As2Se3 (space group #164) (under biaxial strain of +2.4% in the (0001) plane) was studied in rev-vdW-DF2, where its lowest optical-branch frequency at the BZ center (negative for an imaginary mode) equals 41.20 cm⁻¹. ordered Be2Zr0.5Ti0.5 (space group #71) (under biaxial strain of -0.5% in the (001) plane) was studied in DFT (r2SCAN), where its lowest optical-branch frequency at the BZ center (negative for an imaginary mode) equals 89.58 cm⁻¹. zirconium ruthenium iridium silicide (ZrRuIrSi2) (space group #119) was studied in DFT (PBEsol), where its lowest optical-branch frequency at the BZ center (negative for an imaginary mode) equals 99.55 cm⁻¹, its 300 K lattice-scattering resistivity in the basal plane equals 31.00 micro-ohm cm, its c-axis ρe-ph at 300 K equals 14.77 micro-ohm cm, its electron-phonon coupling strength λ equals 0.403 and its electron MFP at 300 K equals 6.251 nm. ZnHg4Se2Te3 (space group #119) (lattice parameters set to CdHg4Se2Te3 values) was studied in DFT (PBEsol), where its lowest optical-branch frequency at the BZ center (negative for an imaginary mode) equals 20.18 cm⁻¹. Within vdW-DF3-opt2, potassium calcium tantalum oxide (KCa2TaO5) (space group #71) is found to have a lowest optical-branch frequency at the BZ center (negative for an imaginary mode) of 100.5 cm⁻¹. PbSnSSe (space group #166) (under biaxial strain of -2% in the (0001) plane) was studied in DFT (PBEsol), where its lowest optical-branch frequency at the BZ center (negative for an imaginary mode) equals 41.40 cm⁻¹. Within DFT (r2SCAN), β-Co2P2O7 is found to have a lowest optical-branch frequency at the BZ center (negative for an imaginary mode) of 86.04 cm⁻¹. Within DFT (PBEsol), magnesium zirconium nitride (MgZr3N) (space group #47) (P = 12 GPa) is found to have a lowest optical-branch frequency at the BZ center (negative for an imaginary mode) of 138.1 cm⁻¹. Within GFN1-xTB (tight binding), Si3Ge2Sn (space group #119) (under uniaxial strain of -3.6% in the [001] direction, other dimensions fixed) is found to have a lowest optical-branch frequency at the BZ center (negative for an imaginary mode) of 40.12 cm⁻¹. Within DFT (r2SCAN), LaPdCu2 (space group R3m) is found to have a lowest optical-branch frequency at the BZ center (negative for an imaginary mode) of 70.14 cm⁻¹. ordered Ge3.5Si2.5C (space group #160) was studied in SevenNet-l3i5 (machine-learned potential), where its lowest optical-branch frequency at the BZ center (negative for an imaginary mode) equals 36.86 cm⁻¹. the Ni-Cu-Al compound Ni2CuAl4 (space group #139) was studied in DFT (PBEsol), where its lowest optical-branch frequency at the BZ center (negative for an imaginary mode) equals 86.78 cm⁻¹, its 300 K lattice-scattering resistivity in the basal plane equals 7.463 micro-ohm cm, its c-axis ρe-ph at 300 K equals 8.037 micro-ohm cm, its electron-phonon coupling strength λ equals 0.283 and its electron MFP at 300 K equals 14.16 nm. ordered Mg0.5Cd0.5S (space group #123) (lattice parameters set to MgCdSe2 values) was studied in rev-vdW-DF2, where its lowest optical-branch frequency at the BZ center (negative for an imaginary mode) equals 38.31 cm⁻¹. Within r²SCAN+D3(BJ), CsSrH2F (space group P4/mmm) (+3% biaxial strain in the (001) plane) is found to have a lowest optical-branch frequency at the BZ center (negative for an imaginary mode) of 27.80 cm⁻¹, an ε∞ (isotropic average) of 2.709, a direction-averaged n(0) of 1.646 and a signed birefringence (nε − nω) of -0.018. Within DFT (PBEsol), indium gallium aluminum antimonide (InGaAl2Sb4) (space group #115) (P = 3 GPa) is found to have a lowest optical-branch frequency at the BZ center (negative for an imaginary mode) of 32.07 cm⁻¹, a lattice thermal conductivity at 300 K, averaged over x, y and z of 10.72 W/mK, an in-plane (⊥ c) lattice thermal conductivity at 300 K of 11.87 W/mK, a c-axis phonon thermal conductivity κph at T = 300 K of 8.410 W/mK and a directionally averaged lattice thermal conductivity at 300 K without isotope scattering of 10.81 W/mK. Within DFT (LDA), ZrCuSiAs-type LaZnAsO is found to have a lowest optical-branch frequency at the BZ center (negative for an imaginary mode) of 68.57 cm⁻¹. Within DFT (PBEsol), zinc tin sulfide (Zn3SnS4) (space group #121) is found to have a lowest optical-branch frequency at the BZ center (negative for an imaginary mode) of 49.64 cm⁻¹, an ε∞ (isotropic average) of 7.478 and a direction-averaged n(0) of 2.735. sodium cesium niobium oxide (Na2CsNbO4) (space group #121) (under biaxial strain of -1% in the (001) plane) was studied in HISS, where its lowest optical-branch frequency at the BZ center (negative for an imaginary mode) equals 94.03 cm⁻¹. Within hybrid DFT (HSE06), cadmium oxide (CdO) (space group #225) (under biaxial strain of +2.4% in the (001) plane) is found to have a lowest optical-branch frequency at the BZ center (negative for an imaginary mode) of 180.2 cm⁻¹. calcium gallium oxide (Ca3Ga2O6) (space group #139) (P = 6 GPa) was studied in r²SCAN+D3(BJ)-ATM, where its lowest optical-branch frequency at the BZ center (negative for an imaginary mode) equals 100.7 cm⁻¹, its ε∞ (isotropic average) equals 3.701, its direction-averaged n(0) equals 1.924 and its signed birefringence (nε − nω) equals -0.033. Within MACE-MPA-0 (machine-learned potential), Heusler HfPd2Sn (space group Fm-3m) is found to have a lowest optical-branch frequency at the BZ center (negative for an imaginary mode) of 96.57 cm⁻¹. Within DFT (PBEsol), the Ti-Pt-Zn compound TiPtZn (space group #164) is found to have a lowest optical-branch frequency at the BZ center (negative for an imaginary mode) of 57.11 cm⁻¹. Within PET-OMat-S (machine-learned potential), the La-Ti-Ga compound LaTi2Ga2 (space group #139) (lattice parameters set to LaSc2Ga2 values) is found to have a lowest optical-branch frequency at the BZ center (negative for an imaginary mode) of 83.43 cm⁻¹. TaRh2 (space group Cmmm) (-0.8% biaxial strain in the (001) plane) was studied in PET-OMAD-S (machine-learned potential), where its lowest optical-branch frequency at the BZ center (negative for an imaginary mode) equals 89.30 cm⁻¹. Within SevenNet-0 (machine-learned potential), the Co-Rh-Pt compound CoRh2Pt (space group #119) (lattice parameters set to RuRh2Pt values) is found to have a lowest optical-branch frequency at the BZ center (negative for an imaginary mode) of 86.38 cm⁻¹. Within rVV10, H2SeCl (space group #1) (P = 8 GPa) is found to have a lowest optical-branch frequency at the BZ center (negative for an imaginary mode) of 16.40 cm⁻¹. Within hybrid DFT (HSE06), α-TiPt is found to have a lowest optical-branch frequency at the BZ center (negative for an imaginary mode) of 75.56 cm⁻¹. Within DFT (PBEsol), the Sr-Mg-Al-In compound Sr2MgAlIn2 (space group #8) (+2.25% [010] uniaxial strain) is found to have a lowest optical-branch frequency at the BZ center (negative for an imaginary mode) of 66.18 cm⁻¹. the Ta-W-Mo compound Ta2W2Mo (space group #107) (under uniaxial strain of +3% in the [100] direction, other dimensions fixed) was studied in DFT (r2SCAN), where its lowest optical-branch frequency at the BZ center (negative for an imaginary mode) equals 89.34 cm⁻¹. Within DFT (r2SCAN), Cs2SbO3F (space group I4mm) is found to have a lowest optical-branch frequency at the BZ center (negative for an imaginary mode) of 74.47 cm⁻¹, an ε∞ (isotropic average) of 3.475, a direction-averaged n(0) of 1.864 and a signed birefringence (nε − nω) of -0.159. Within PET-OMAD-S (machine-learned potential), Na2BrI (space group R-3m) is found to have a lowest optical-branch frequency at the BZ center (negative for an imaginary mode) of 58.86 cm⁻¹. Within DFT (r2SCAN), the Hf-Nb-V compound HfNbV4 (space group #216) is found to have a lowest optical-branch frequency at the BZ center (negative for an imaginary mode) of 110.1 cm⁻¹.